We ran PBEsol on Al substituting for Re in K4Re2OCl10 (Fmmm) (1 in 4) (remark: not the ground state; doubtful: differences from other cells or methods may come from unequal k-meshes, smearings or other settings) and found that its maximum spin magnetic moment on a single atom is 0.458 Bohr magnetons. We ran r2SCAN on a (112̄0)-oriented LaIrCoO₆ surface (P312) (thickness t = 10.1 Å) (remark: doubtful) and found that its maximum spin magnetic moment on a single atom is 1.955 Bohr magnetons. We ran HSE12s on a (100)-oriented CuNiO₂ surface (C2/m) (thickness t = 12.1 Å) (remark: doubtful) and found that its maximum spin magnetic moment on a single atom is 1.740 Bohr magnetons. We ran HISS on a sheet of FeWO4Cl (P4/nmm) (1 layer) (remark: not the ground state) and found that its maximum spin magnetic moment on a single atom is 4.152 Bohr magnetons. We ran TASK on a neutral O self-interstitial in SrCoO₆At (P312) (simulation box of 27 atoms) (remark: doubtful: differences from other cells or methods may come from unequal k-meshes, smearings or other settings) and found that its maximum spin magnetic moment on a single atom is 1.219 Bohr magnetons. When AgCu₄F₈ (C2/m) is calculated with HISS, the maximum spin magnetic moment on a single atom is 0.797 Bohr magnetons. We ran r2SCAN+rVV10+SOC on an isolated sheet of Ag₂CrBr₆ (R3̄) (1L) and found that its maximum spin magnetic moment on a single atom is 3.038 Bohr magnetons and its highest atom-resolved orbital moment mL in absolute value is 0.013 Bohr magnetons. When Ca₂CrPO₇ (Cm) is calculated with TM, the maximum spin magnetic moment on a single atom is 0.868 Bohr magnetons. We ran vdW-DF-cx on Rb₂RhCo₂S₄ (Fmmm) and found that its maximum spin magnetic moment on a single atom is 1.053 Bohr magnetons. We ran optPBE-vdW on Cr substituting for Cu in a sheet of CuGeO3 (1 in 6) (remark: doubtful: differences from other cells or methods may come from unequal k-meshes, smearings or other settings) and found that its maximum spin magnetic moment on a single atom is 2.740 Bohr magnetons. When Cs₄RuO₄ (I4/m) is calculated with WC (remark: not the ground state), the maximum spin magnetic moment on a single atom is 1.265 Bohr magnetons. When a Nb substitutional on Si (site 2 of 4) in SiO₂ (P1) (dopant: Nb, 25%) is calculated with DD-RSH-CAM (remark: doubtful: differences from other cells or methods may come from unequal k-meshes, smearings or other settings), the maximum spin magnetic moment on a single atom is 0.480 Bohr magnetons.